Calculated properties

We ran rigid-ion Morse (force field) on GeO8Si3 (No. 149) (ordered, space group P312, 38% unlike pairs) and found that its configurational energy (P3 ordering taken as zero) is -0.895 meV per atom.